formula & symmetry & functional & result \\
\hline
Li4IrH3 & P-6m2 & DFT (r2SCAN) & largest atomic moment 0.07 μB; magnetisation 0.01 T; size of the spin polarisation at Fermi level 3 %; lead of parallel spins over the best other order 1.1 meV per magnetic atom \\
trigonal As4 Ca1 Mn5 & P$\bar{3}$m1, #164 & DFT (r2SCAN) & largest atomic moment 4.36 μB; magnetisation 0.00 T; lead of parallel spins over the best other order -343 meV per magnetic atom \\